First-principles data

formula	symmetry	system	functional	isotropic hyperfine interaction with the oxygen-17 nucleus [MHz]	uniaxial hyperfine constant b of the oxygen-17 nucleus (A∥ = a + 2b) [MHz]	eQV_zz/h at the ¹⁷O nucleus [MHz]	Voronoi atomic spin population ρ [electrons]
monoclinic HfO2	P21/c	Nb on Hf's site next to Si on Hf's site, charge 0, spin 1/2, about C1 symmetry, nucleus: O with 1 Nb at 2.01 Å and 2 Hf at 2.15 to 2.18 Å, 2.01 Å from the atom with the most spin	DD-PBE0 on HSE06 geometries	2.98	-3.22	-1.18	0.020
alpha-Al$_2$O$_3$	-	$\mathrm{Os_{Al}}$ center, charge +3, spin 1, about C1 symmetry, nucleus: O with 1 Os at 1.94 Å and 3 Al at 1.94 to 2.15 Å, 1.94 Å from the atom with the most spin	DD-PBE0 on HSE06 geometries	-3.22	-5.32	3.77	0.063